Calculated properties

Al<sub>3</sub>In<sub>2</sub>As<sub>3</sub>P<sub>2</sub> in R3m (ε<sub>biax</sub> = +1% in the (0001) plane, all other strains zero) was studied in r²SCAN, where its avg. NN distance r<sub>NN</sub> equals 2.449 Å, its shortest center-to-vertex distance in the As coordination polyhedron equals 2.470 Å and its maximum first-shell bond length around arsenic equals 2.651 Å.
Within r²SCAN, Al<sub>4</sub>GaInPd<sub>4</sub> in C2/m is found to have a shortest center-to-vertex distance in the Al coordination polyhedron of 2.491 Å and a maximum first-shell bond length around aluminum of 3.137 Å.
Within HSEsol, CuNi<sub>2</sub>Y<sub>2</sub> in Immm is found to have an electronic DOS in a window of about ±0.2 eV centered on the Fermi energy of 0.423 states/eV per atom.
Within PET-OMat-S (machine-learned potential), AlGaNiRu in Pmmm is found to have a mean atomic volume of 13.0 Å³ per atom.
ZnCoRhNb in I-4m2 (P = 20 GPa) was studied in r²SCAN, where its lattice parameter along the a axis equals 3.890 Å, its c-axis lattice parameter equals 6.674 Å, its ρ equals 10.53 g/cm3, its avg. NN distance r<sub>NN</sub> equals 2.563 Å and its average of the 12 shortest interatomic distances from the Nb site equals 2.625 Å.
Sr3BN3 in P4/mmm was studied in r²SCAN, where its lowest optical-branch frequency at the BZ center (negative for an imaginary mode) equals 70.91 1/cm, its average κ<sub>L</sub> at room temperature equals 4.999 W/(m K), its lattice thermal conductivity perpendicular to the c axis at room temperature equals 5.800 W/(m K) and its mean phonon thermal conductivity κ<sub>ph</sub> at room temperature, excluding phonon-isotope scattering equals 5.017 W/(m K).
Within HSE, Sr<sub>3</sub>BaH<sub>4</sub>N<sub>4</sub> in Imm2 is found to have a computed smallest valence-to-conduction band gap at the same k-point of 2.371 eV.
Cd<sub>2</sub>MgS<sub>3</sub> in P-3m1 was studied in r²SCAN (remark: without LO-TO splitting), where its top zone-centre optical mode equals 323 1/cm.
SbInSe<sub>2</sub>Te in Cm was studied in HSE06+D3(BJ), where its computed electronic band gap equals 0.16 eV.
Within r²SCAN, Co<sub>3</sub>MnLa<sub>2</sub>Ge<sub>4</sub> in C222 is found to have an enthalpy of formation of -0.53 eV/atom.
Within PET-OMAD-S+D3(BJ) (machine-learned potential), Hg<sub>2</sub>CdMgS<sub>4</sub> in P3m1 (remark: without LO-TO splitting) is found to have a top zone-centre optical mode of 362 1/cm.
Within PET-OMAD-S+D3(BJ) (machine-learned potential), AlAs in Pa-3 is found to have an enthalpy of formation of -0.26 eV/atom. Experimentally, AlAs (F-43m) has a formation enthalpy of -27.8 kcal/mol, or -0.603 eV/atom (298 K).